crystal	space group	system	lab value	functional	remark	result
Na3ClI2	P-3m1	neutral Na vacancy (next to 3 Cl and 3 I), 24-atom cell	-	DFT-PBE	-	average outward displacement of the defect's nearest neighbors 0.078 Å; largest displacement of a host atom 0.232 Å
ordered Ga<sub>0.5</sub>Al<sub>0.5</sub>As	Pmn2<sub>1</sub>	-	-	DFT-r2SCAN	-	a 4.012 Å; b-axis length 8.023 Å; c 5.673 Å
SnO2	P3221	(0001) surface, 6.4 Å film	SnO2 (P42/mnm): electron affinity = 4.8 eV	optB88-vdW	doubtful: this method may have relaxed the cell to another structure than the given one	E<sub>vac</sub> − E<sub>CBM</sub> 6.1 eV
SnGeSi	P3m1	-	-	DFT-PBEsol	-	calculated energy of the lowest unoccupied state relative to the highest occupied state 0.000 eV
MoSi3C4	P3m1	neutral C vacancy (site 3 of 4), 32-atom cell	-	DFT-r2SCAN	-	average outward displacement of the defect's nearest neighbors -0.128 Å; largest displacement of a host atom 0.451 Å
La<sub>2</sub>SSe<sub>2</sub>(11-20) surface	P-6m2	9.3 Å film	-	DFT-PBEsol	doubtful: it includes the strain energy of another functional's geometry	γ<sub>surf</sub> 0.5 J m-2
SnHfS3	Pnma	(010) surface, 5.5 Å film	-	HSE06@PBE	-	calculated direct gap E<sub>g</sub>,dir 2.462 eV
Ba2SnPbO6	Fm-3m	-	-	DFT-PBEsol	-	K<sub>0</sub> 125 GPa
Ga<sub>2</sub>InAsSb<sub>2</sub>(11-20) surface	P3m1	6.6 Å film	-	DFT-PBE	-	avg. NN distance r<sub>NN</sub> 2.622 Å; distance between the top and bottom atomic planes of the slab 5.302 Å; minimum nearest-neighbour distance 2.469 Å
ordered In<sub>0.6</sub>Ga<sub>0.4</sub>P<sub>0.8</sub>As<sub>0.2</sub>(11-20) surface	R3m	8.2 Å film	-	DFT-PBE	-	γ<sub>surf</sub> 0.6 J m-2
PbSi<sub>3</sub>C<sub>3</sub>Sn	-	P<sub>C</sub> center (site 1 of 3) in a sheet, 16.7% P	-	DFT-PBE	-	thickness t measured between outermost atomic centres 11.24 Å; average distance from the impurity site to the 4 nearest atoms 2.204 Å; change in the in-plane area per atom 4.557 %
CuPdSi<sub>2</sub>Ge<sub>2</sub>	R3m	Ga<sub>Si</sub> center (10-fold site), 1 in 8	-	DFT-r2SCAN	-	substitutional energy -0.8 eV
HfSeS	Cm	atomically thin sheet, 1 layer	-	r2SCAN+D3(BJ)	-	E<sub>vac</sub> − E<sub>VBM</sub> 6.3 eV
ordered Sn<sub>0.1875</sub>Si<sub>0.1875</sub>Ge<sub>0.625</sub>	Imm2	neutral H<sub>i</sub> center, 32-atom cell, from the pure elements	-	DFT-PBE	-	ΔE<sub>f</sub> 1.1 eV
rock salt lanthanum monoselenide(110) surface	-	6.4 Å film	-	DFT-r2SCAN	-	density of states N(E) averaged over approximately E<sub>F</sub> ± 0.2 eV 0.546 states/eV per atom
zinc blende aluminum phosphide(110) surface	F-43m	15.6 Å film	-	DFT-PBE	-	E<sub>vac</sub> − E<sub>VBM</sub> 5.7 eV
ordered In<sub>0.2</sub>Ga<sub>0.8</sub>As(11-20) surface	R3m	4.1 Å film	-	DFT-PBE	-	avg. NN distance r<sub>NN</sub> 2.454 Å; distance between the top and bottom atomic planes of the slab 2.920 Å; minimum nearest-neighbour distance 2.430 Å
Pt-Co-Cu-Ni compound Pt<sub>2</sub>Co<sub>2</sub>Cu<sub>11</sub>Ni	I4/mmm	-	-	DFT-PBE	-	heat of formation 0.0 eV atom⁻¹
body-centered cubic tantalum(111) surface	-	10.4 Å film	-	DFT (LDA)	-	density of states N(E) averaged over approximately E<sub>F</sub> ± 0.2 eV 1.098 states/eV per atom
SnGe3SSe3	R3m	neutral Se vacancy (site 2 of 3), 32-atom cell, from the pure elements	-	DFT-r2SCAN	-	ΔE<sub>f</sub> 2.4 eV
MoTiBa3O8	R3m	-	-	PET-MAD-S 1.6 (machine-learned potential)	-	V/N 17 Å^3/atom
Al<sub>5</sub>GaP<sub>3</sub>As<sub>3</sub>	P3m1	neutral P<sub>Ga</sub> center, 48-atom cell, from the pure elements	-	AM05	doubtful: it includes the strain energy of another functional's geometry	ΔE<sub>f</sub> 2.4 eV
Ta-W-Ru compound Ta<sub>2</sub>WRu	P4/mmm	-	-	DFT-PBE	-	density of states N(E) averaged over approximately E<sub>F</sub> ± 0.2 eV 0.423 states/eV per atom; mean carrier speed at the Fermi energy 3.888 10⁵ m/s
TaMoSe2Te2	P3m1	neutral Te-on-Se antisite (next to 3 Mo), 24-atom cell	-	DFT (LDA)	-	density of states N(E) averaged over approximately E<sub>F</sub> ± 0.4 eV 0.475 states/eV per atom